tetragonal Li$_{2}$PdPt (I4/mmm)
functional: r²SCAN+rVV10
mass density: 9.80 g/cm³
energy above the lowest-energy combination of other phases: 74 meV atom⁻¹
cohesive energy per atom: 3.86 eV/atom
total density of states (TDOS) at E$_{F}$: 0.28 per eV per atom

monoclinic ThTeSeI$_{2}$ (C2/m)
functional: vdW-DF3-opt2
volume per atom: 37.4 A^3/atom

tetragonal Ti$_{2}$Ga$_{3}$ (P4/m)
functional: r²SCAN+rVV10
current spin polarization (I$_{maj}$ − I$_{min}$)/(I$_{maj}$ + I$_{min}$): 0.0 %
√⟨v_F²⟩: 3.89 10⁵ m/s
minimum plasma frequency over all directions: 2.95 eV
resistivity–mean free path product: 15.7 10⁻¹⁶ Ω m²
ρ$_{0λ}$ along the optimal transport axis: 14.4 10⁻¹⁶ Ω m²
resistivity times electron mean free path along the axis where the product is largest: 19.3 10⁻¹⁶ Ω m²

monoclinic CaY$_{2}$Te$_{2}$Br$_{4}$ (C2/m)
functional: r²SCAN+rVV10
conduction-band effective mass: 0.80 m0